{"compound": "amorphous Al2O3 with 7.2 F per nm²", "system": "surface Al atom (bonded to 2 F and 3 O; 1.6 Å below the adsorbate-free surface's top heavy atom; one of 2 alike) beside reacted BCl3 (split into BCl2 (on O) and Cl (on Al)), coverage 0.90 per nm²", "method": "r2SCAN on r2SCAN+rVV10 geometries", "remark": "one small patch, and a learned potential made the glass; the surface is metastable, as it has a lower form; other products may be lower", "Bader charge of Al (ground state) [e]": 2.52, "Bader charge of Al (with the core hole, counting its charge) [e]": 2.98}
{"compound": "Al1 N1", "system": "pair made of a H interstitial defect and a H interstitial defect, charge 0, atom: Al with 1 H at 1.85 Å and 4 N at 1.88 to 1.93 Å, 1.8 Å from the defect", "method": "r²SCAN", "Bader charge of Al (ground state) [e]": 2.40, "change in the Bader charge of Al (from the perfect crystal) [e]": 0.00}